diamond cubic Si in Fd-3m, Re on Si's site, charge +1, spin 1, about Td symmetry, nucleus: Si with 3 Si at 2.37 Å and 1 Re at 2.41 Å, 2.41 Å from the atom with the most spin, mean of 4 alike
functional: DD-PBE0 on HSE06 geometries
remark: the isotropic part lacks core polarization
A_iso(²⁹Si): 24.2 MHz
A_dip(²⁹Si) (A∥ = A_iso + 2A_dip): 1.00 MHz